Formula, Symmetry, Functional, Result
bcc Ba, -, DFT-r2SCAN, average atomic basin volume of barium from Bader analysis 65.0 Å^3
Ni3CoF8, No. 21, r2SCAN+U, average atomic basin volume of nickel from Bader analysis 9.1 Å^3; average atomic basin volume of cobalt from Bader analysis 9.2 Å^3; average atomic basin volume of fluorine from Bader analysis 14.1 Å^3
TlIn2AcBr6, No. 146, r2SCAN+rVV10, average atomic basin volume of thallium from Bader analysis 33.2 Å^3; average atomic basin volume of indium from Bader analysis 32.7 Å^3; average atomic basin volume of actinium from Bader analysis 26.8 Å^3; average atomic basin volume of bromine from Bader analysis 39.0 Å^3
C8H5BrN2S, No. 2, r2SCAN+rVV10, average atomic basin volume of carbon from Bader analysis 9.8 Å^3; average atomic basin volume of hydrogen from Bader analysis 6.2 Å^3; average atomic basin volume of nitrogen from Bader analysis 15.9 Å^3; average atomic basin volume of sulfur from Bader analysis 23.1 Å^3; average atomic basin volume of bromine from Bader analysis 33.0 Å^3
La2MnNi3P4, P-4m2, DFT-r2SCAN, average atomic basin volume of lanthanum from Bader analysis 19.5 Å^3; average atomic basin volume of manganese from Bader analysis 11.8 Å^3; average atomic basin volume of nickel from Bader analysis 12.3 Å^3; average atomic basin volume of phosphorus from Bader analysis 18.0 Å^3
ZnMoTeO6, No. 18, r2SCAN+rVV10, average atomic basin volume of zinc from Bader analysis 9.1 Å^3; average atomic basin volume of molybdenum from Bader analysis 10.1 Å^3; average atomic basin volume of tellurium from Bader analysis 15.3 Å^3; average atomic basin volume of oxygen from Bader analysis 13.6 Å^3
SrCrRuP2, No. 119, DFT-r2SCAN, average atomic basin volume of strontium from Bader analysis 18.6 Å^3; average atomic basin volume of chromium from Bader analysis 11.3 Å^3; average atomic basin volume of ruthenium from Bader analysis 18.2 Å^3; average atomic basin volume of phosphorus from Bader analysis 22.2 Å^3
SrAgTeF, No. 129, DFT-r2SCAN, average atomic basin volume of silver from Bader analysis 20.8 Å^3; average atomic basin volume of strontium from Bader analysis 18.2 Å^3; average atomic basin volume of tellurium from Bader analysis 37.3 Å^3; average atomic basin volume of fluorine from Bader analysis 14.7 Å^3
C7H19CoN12, No. 2, r2SCAN+rVV10, average atomic basin volume of cobalt from Bader analysis 8.0 Å^3; average atomic basin volume of carbon from Bader analysis 7.7 Å^3; average atomic basin volume of nitrogen from Bader analysis 13.1 Å^3; average atomic basin volume of hydrogen from Bader analysis 5.4 Å^3
Zn3B7O13Cl, No. 219, DFT-r2SCAN, average atomic basin volume of zinc from Bader analysis 10.4 Å^3; average atomic basin volume of boron from Bader analysis 1.1 Å^3; average atomic basin volume of oxygen from Bader analysis 11.5 Å^3; average atomic basin volume of chlorine from Bader analysis 28.9 Å^3
Ba2RhInN, P4/mmm, r2SCAN+rVV10, average atomic basin volume of barium from Bader analysis 27.2 Å^3; average atomic basin volume of rhodium from Bader analysis 26.3 Å^3; average atomic basin volume of indium from Bader analysis 37.7 Å^3; average atomic basin volume of nitrogen from Bader analysis 13.7 Å^3
CsNa2Au3Sb2, No. 166, r2SCAN+rVV10, average atomic basin volume of cesium from Bader analysis 35.7 Å^3; average atomic basin volume of sodium from Bader analysis 10.9 Å^3; average atomic basin volume of gold from Bader analysis 28.3 Å^3; average atomic basin volume of antimony from Bader analysis 39.9 Å^3
EuHo2S4, No. 62, DFT-r2SCAN, average atomic basin volume of europium from Bader analysis 20.1 Å^3; average atomic basin volume of holmium from Bader analysis 15.2 Å^3; average atomic basin volume of sulfur from Bader analysis 29.0 Å^3
KPdPuS3, Cmcm, DFT-r2SCAN, average atomic basin volume of potassium from Bader analysis 21.5 Å^3; average atomic basin volume of palladium from Bader analysis 19.4 Å^3; average atomic basin volume of plutonium from Bader analysis 18.6 Å^3; average atomic basin volume of sulfur from Bader analysis 28.5 Å^3
Tl2Y2HfSe6, No. 12, r2SCAN+rVV10, average atomic basin volume of thallium from Bader analysis 31.5 Å^3; average atomic basin volume of yttrium from Bader analysis 15.1 Å^3; average atomic basin volume of hafnium from Bader analysis 13.4 Å^3; average atomic basin volume of selenium from Bader analysis 35.0 Å^3
SrZnOSe, No. 62, DFT-r2SCAN, average atomic basin volume of strontium from Bader analysis 18.7 Å^3; average atomic basin volume of zinc from Bader analysis 13.2 Å^3; average atomic basin volume of oxygen from Bader analysis 16.3 Å^3; average atomic basin volume of selenium from Bader analysis 35.9 Å^3
YZrAg6, No. 25, DFT-r2SCAN, average atomic basin volume of yttrium from Bader analysis 15.0 Å^3; average atomic basin volume of zirconium from Bader analysis 15.1 Å^3; average atomic basin volume of silver from Bader analysis 20.5 Å^3
Ca2Rh2Cd, Immm, DFT-r2SCAN, average atomic basin volume of calcium from Bader analysis 14.2 Å^3; average atomic basin volume of rhodium from Bader analysis 27.7 Å^3; average atomic basin volume of cadmium from Bader analysis 24.1 Å^3
ZrRh5Zn2, No. 139, DFT-r2SCAN, average atomic basin volume of zirconium from Bader analysis 11.7 Å^3; average atomic basin volume of rhodium from Bader analysis 16.3 Å^3; average atomic basin volume of zinc from Bader analysis 10.7 Å^3
NdMoO4Br, P-1, DFT-r2SCAN, average atomic basin volume of neodymium from Bader analysis 16.9 Å^3; average atomic basin volume of molybdenum from Bader analysis 11.0 Å^3; average atomic basin volume of oxygen from Bader analysis 16.7 Å^3; average atomic basin volume of bromine from Bader analysis 37.6 Å^3
Mg2CoIn8, No. 123, DFT-r2SCAN, average atomic basin volume of magnesium from Bader analysis 8.2 Å^3; average atomic basin volume of cobalt from Bader analysis 15.8 Å^3; average atomic basin volume of indium from Bader analysis 27.2 Å^3
Mn3Rh4Ga, No. 139, DFT-r2SCAN, average atomic basin volume of manganese from Bader analysis 10.3 Å^3; average atomic basin volume of rhodium from Bader analysis 17.1 Å^3; average atomic basin volume of gallium from Bader analysis 11.3 Å^3
Sc8OS3, No. 166, DFT-r2SCAN, average atomic basin volume of scandium from Bader analysis 17.9 Å^3; average atomic basin volume of oxygen from Bader analysis 13.3 Å^3; average atomic basin volume of sulfur from Bader analysis 25.6 Å^3
MnFe3Co4, P4/mmm, DFT-r2SCAN, average atomic basin volume of manganese from Bader analysis 10.7 Å^3; average atomic basin volume of iron from Bader analysis 11.0 Å^3; average atomic basin volume of cobalt from Bader analysis 12.1 Å^3
Ca3LaB24, No. 65, DFT-r2SCAN, average atomic basin volume of calcium from Bader analysis 13.1 Å^3; average atomic basin volume of lanthanum from Bader analysis 19.5 Å^3; average atomic basin volume of boron from Bader analysis 9.4 Å^3
Ba3Au4Sb4, No. 12, r2SCAN+rVV10, average atomic basin volume of barium from Bader analysis 27.7 Å^3; average atomic basin volume of gold from Bader analysis 28.1 Å^3; average atomic basin volume of antimony from Bader analysis 30.6 Å^3
CoNi9Sb2, No. 123, DFT-r2SCAN, average atomic basin volume of cobalt from Bader analysis 10.6 Å^3; average atomic basin volume of nickel from Bader analysis 11.2 Å^3; average atomic basin volume of antimony from Bader analysis 16.1 Å^3
YPd15In4, P4/mmm, DFT-r2SCAN, average atomic basin volume of yttrium from Bader analysis 13.0 Å^3; average atomic basin volume of palladium from Bader analysis 16.9 Å^3; average atomic basin volume of indium from Bader analysis 14.7 Å^3
RaCe2VO5, No. 71, r2SCAN+U, average atomic basin volume of radium from Bader analysis 27.3 Å^3; average atomic basin volume of cerium from Bader analysis 17.8 Å^3; average atomic basin volume of vanadium from Bader analysis 9.2 Å^3; average atomic basin volume of oxygen from Bader analysis 13.6 Å^3
C4H6DyFO6, No. 12, r2SCAN+rVV10, average atomic basin volume of dysprosium from Bader analysis 12.7 Å^3; average atomic basin volume of hydrogen from Bader analysis 4.3 Å^3; average atomic basin volume of carbon from Bader analysis 6.3 Å^3; average atomic basin volume of oxygen from Bader analysis 14.8 Å^3; average atomic basin volume of fluorine from Bader analysis 13.5 Å^3
ordered LaGa0.5Al1.5, No. 25, DFT-r2SCAN, average atomic basin volume of lanthanum from Bader analysis 25.0 Å^3; average atomic basin volume of gallium from Bader analysis 31.9 Å^3; average atomic basin volume of aluminum from Bader analysis 23.2 Å^3
RbAlW2O8, P-3m1, DFT-r2SCAN, average atomic basin volume of rubidium from Bader analysis 25.2 Å^3; average atomic basin volume of aluminum from Bader analysis 3.2 Å^3; average atomic basin volume of tungsten from Bader analysis 12.1 Å^3; average atomic basin volume of oxygen from Bader analysis 17.7 Å^3